First-principles data

## InVTe3 (No. 11)
r²SCAN+rVV10 results
calculated band gap: 0.0 eV

## ZrMnSn (P4/nmm)
r2SCAN results
calculated band gap: 0.0 eV